At the r2SCAN-D4/SMD//B3LYP-D4 with no outer waters level, the aqueous conversion of [Fe(C2H8N2)(OH)(H2O)3]²⁺ (octahedral, sextet, ligand bound by 2 amine N) to [Fe(C2H8N2)(OH)(H2O)2]²⁺ (trigonal bipyramidal, sextet, ligand bound by 2 amine N) (balanced by liquid water; ligand, in any protonation state: ethylenediamine) (remark: not checked against measurements) shows a standard Gibbs free energy change at 25 °C of 20.3 kJ mol⁻¹.

At the ωB97M-V/SMD//B3LYP-D4 with 12 explicit outer waters and a learned potential's vibrations level, the aqueous conversion of [Co(OH)4(H2O)2]⁻ (octahedral, singlet) to [Co(OH)4]⁻ (tetrahedral, quintet) (balanced by liquid water) (remark: not checked against measurements; unsure by about 10 kJ/mol) shows a standard Gibbs free energy change at 25 °C of 16.0 kJ mol⁻¹.

At the r2SCAN-D4/SMD//B3LYP-D4 with no outer waters level, the aqueous conversion of [Co(C10H12N2O8)(H2O)]²⁻ (capped trigonal prismatic, quartet, ligand bound by 2 amine N and 4 carboxyl O) to [Co(C10H12N2O8)]²⁻ (octahedral, quartet, ligand bound by 2 amine N and 4 carboxyl O) (balanced by liquid water; ligand, in any protonation state: ethylenediaminetetraacetate) (remark: not checked against measurements) shows a standard Gibbs free energy change at 25 °C of -9.9 kJ mol⁻¹.

At the ωB97M-V/SMD//B3LYP-D4 with no outer waters level, the aqueous conversion of [Co(C2H8N2)2(H2O)2]²⁺ (octahedral, quartet, ligand bound by 4 amine N) to [Co(C2H8N2)2(H2O)2]²⁺ (octahedral, doublet, ligand bound by 4 amine N) (ligand, in any protonation state: ethylenediamine) (remark: not checked against measurements) shows a standard Gibbs free energy change at 25 °C of 13.6 kJ mol⁻¹.

According to LC-ωPBE-D3(BJ)/SMD//B3LYP-D4 with no outer waters, the aqueous conversion of [FeCl3(H2O)2]⁻ (trigonal bipyramidal, quintet) to [FeCl3(H2O)3]⁻ (octahedral, quintet) (balanced by liquid water) (remark: not checked against measurements) has a standard Gibbs free energy change at 25 °C of 25.6 kJ mol⁻¹.

According to PBE0-D3(BJ)/SMD//B3LYP-D4 with no outer waters, the aqueous conversion of [Mn(H3SiO4)(H2O)5]⁺ (octahedral, sextet, ligand bound by 1 O, protonated at O ×3) to [Mn(H3SiO4)(H2O)4]⁺ (trigonal bipyramidal, sextet, ligand bound by 1 O, protonated at O ×3) (balanced by liquid water; ligand, in any protonation state: silicate) (remark: not checked against measurements) has a standard Gibbs free energy change at 25 °C of 2.2 kJ mol⁻¹.

At the PBE0-D3(BJ)/SMD//B3LYP-D4 with no outer waters level, the aqueous conversion of [SiO(C2H5O2)(OH)2]⁻ (tetrahedral, singlet, ligand bound by 1 alcohol O, protonated at alcohol O) to [Si(C2H4O2)(OH)3]⁻ (trigonal bipyramidal, singlet, ligand bound by 2 alcohol O) (balanced by liquid water; ligand, in any protonation state: ethylene glycol) (remark: not checked against measurements) shows a standard Gibbs free energy change at 25 °C of 3.3 kJ mol⁻¹.

At the r2SCAN-D4/SMD//B3LYP-D4 with no outer waters level, the aqueous conversion of [CdCl(H2O)5]⁺ (octahedral, singlet) to [CdCl(H2O)6]⁺ (pentagonal bipyramidal, singlet) (balanced by liquid water) (remark: not checked against measurements) shows a standard Gibbs free energy change at 25 °C of 13.3 kJ mol⁻¹.